Computed values

NiMnO2 [Pmmn]
functional: r2SCAN+U
volume: 10 Å³ per atom

ScBrCl4 [C2/c]
functional: r2SCAN+rVV10
bulk modulus: 12 GPa

Au3GaBi2 [P3m1]
functional: r2SCAN
formation energy: 0.0 eV per atom

WTeO5 [Pmm2]
functional: r2SCAN
computed least direct gap: 2.13 eV